Relaxed structures from a DFT study of gaseous LaH(OEt)2; name: diethoxohydridolanthanum

They can include metastable forms and fragments. An ion may have rearranged or come apart. Learned potentials proposed many of the starting structures.

The neutral form of LaH(OEt)2 (4 C, 11 H, 1 La and 2 O atoms, singlet), relaxed in ωB97X-D3(BJ):
18
pbc="F F F"
La -1.614 -0.877 1.652
H -3.153 -2.305 1.052
C -0.47 2.136 -0.935
C -1.762 2.172 -0.126
O -1.896 1.041 0.688
H -0.373 3.031 -1.572
H -0.447 1.247 -1.586
H 0.405 2.093 -0.265
H -1.781 3.086 0.499
H -2.627 2.244 -0.813
C 1.837 -1.481 -0.545
C 1.645 -1.998 0.876
O 0.373 -1.688 1.371
H 1.71 -0.387 -0.579
H 1.093 -1.934 -1.222
H 2.842 -1.725 -0.927
H 1.797 -3.095 0.896
H 2.421 -1.561 1.535

The cation of LaH(OEt)2 (4 C, 11 H, 1 La and 2 O atoms, charge +1, doublet), relaxed in ωB97X-D3(BJ):
18
pbc="F F F"
La -2.451 -1.121 1.248
H -0.198 -3.167 0.269
C -0.269 2.11 -0.552
C -1.424 2.127 0.433
O -1.83 0.803 0.778
H 0.016 3.138 -0.823
H -0.55 1.58 -1.476
H 0.617 1.62 -0.116
H -1.141 2.654 1.36
H -2.292 2.653 0.002
C 1.469 -1.46 -0.866
C 1.004 -1.602 0.565
O -0.302 -2.279 0.64
H 0.751 -0.876 -1.461
H 1.617 -2.443 -1.343
H 2.437 -0.935 -0.884
H 1.709 -2.175 1.186
H 0.838 -0.624 1.04

The anion of LaH(OEt)2 (4 C, 11 H, 1 La and 2 O atoms, charge -1, doublet), relaxed in ωB97X-D3(BJ):
18
pbc="F F F"
La -1.66 -0.865 1.778
H -3.093 -2.323 0.872
C -0.458 2.111 -0.893
C -1.766 2.16 -0.102
O -1.933 1.044 0.699
H -0.336 3.006 -1.529
H -0.434 1.217 -1.538
H 0.402 2.052 -0.205
H -1.779 3.088 0.511
H -2.612 2.257 -0.819
C 1.829 -1.509 -0.582
C 1.63 -1.938 0.873
O 0.368 -1.62 1.342
H 1.693 -0.419 -0.682
H 1.085 -2.003 -1.228
H 2.839 -1.771 -0.946
H 1.813 -3.033 0.951
H 2.414 -1.454 1.498

The neutral form of La(OEt)2 (4 C, 10 H, 1 La and 2 O atoms, doublet), relaxed in ωB97X-D3(BJ):
17
pbc="F F F"
La -1.518 -1.873 1.285
C 2.051 -0.756 -0.526
C 1.87 -2.02 0.306
O 0.552 -2.15 0.776
H 1.382 -0.771 -1.402
H 1.81 0.138 0.071
H 3.089 -0.664 -0.886
H 2.567 -2.004 1.166
H 2.134 -2.907 -0.3
C -1.08 1.964 -0.28
C -2.409 1.344 0.134
O -2.242 0.049 0.653
H -0.589 1.348 -1.051
H -1.225 2.978 -0.687
H -0.4 2.033 0.585
H -3.091 1.307 -0.738
H -2.9 1.984 0.892

The cation of La(OEt)2 (4 C, 10 H, 1 La and 2 O atoms, charge +1, singlet), relaxed in ωB97X-D3(BJ):
17
pbc="F F F"
La -1.419 -2.235 -0.658
C 2.166 -0.394 0.306
C 1.929 -1.893 0.301
O 0.592 -2.21 -0.098
H 3.199 -0.172 0.614
H -0.338 1.698 -0.504
H 1.485 0.111 1.009
H 2.095 -2.32 1.304
H 2.62 -2.399 -0.393
C -1.247 1.834 0.104
C -2.429 1.112 -0.517
O -2.185 -0.293 -0.626
H 2.013 0.033 -0.699
H -1.453 2.913 0.173
H -1.048 1.461 1.122
H -2.639 1.5 -1.528
H -3.34 1.254 0.088

The anion of La(OEt)2 (4 C, 10 H, 1 La and 2 O atoms, charge -1, singlet), relaxed in ωB97X-D3(BJ):
17
pbc="F F F"
La -1.544 -1.91 1.304
C 2.089 -0.732 -0.468
C 1.868 -2.036 0.297
O 0.563 -2.157 0.76
H 1.414 -0.681 -1.338
H 1.868 0.133 0.179
H 3.131 -0.646 -0.826
H 2.583 -2.082 1.147
H 2.122 -2.891 -0.365
C -1.11 1.952 -0.345
C -2.42 1.345 0.155
O -2.244 0.062 0.659
H -0.677 1.326 -1.143
H -1.264 2.971 -0.743
H -0.375 2.004 0.475
H -3.153 1.333 -0.68
H -2.851 2.008 0.934

The neutral form of LaH(OEt) (2 C, 6 H, 1 La and 1 O atoms, doublet), relaxed in ωB97X-D3(BJ):
10
pbc="F F F"
La -2.676 0.178 -1.312
H -3.562 -0.802 0.367
C 0.986 -0.531 0.551
C 0.637 0.689 -0.287
O -0.653 0.58 -0.832
H 0.954 -1.435 -0.062
H 1.989 -0.436 0.976
H 0.27 -0.645 1.369
H 1.364 0.806 -1.101
H 0.692 1.595 0.33

The cation of LaH(OEt) (2 C, 6 H, 1 La and 1 O atoms, charge +1, singlet), relaxed in ωB97X-D3(BJ):
10
pbc="F F F"
La -2.648 0.157 -1.353
H -3.444 -0.657 0.36
C 0.994 -0.547 0.547
C 0.609 0.674 -0.263
O -0.712 0.524 -0.8
H 1.002 -1.443 -0.079
H 1.996 -0.415 0.961
H 0.297 -0.697 1.374
H 1.292 0.829 -1.102
H 0.612 1.575 0.354

The anion of LaH(OEt) (2 C, 6 H, 1 La and 1 O atoms, charge -1, singlet), relaxed in ωB97X-D3(BJ):
10
pbc="F F F"
La -2.723 0.256 -1.31
H -3.621 -0.944 0.301
C 0.992 -0.511 0.578
C 0.648 0.685 -0.305
O -0.653 0.609 -0.782
H 0.887 -1.439 0.009
H 2.02 -0.442 0.954
H 0.307 -0.558 1.429
H 1.358 0.73 -1.146
H 0.785 1.613 0.273
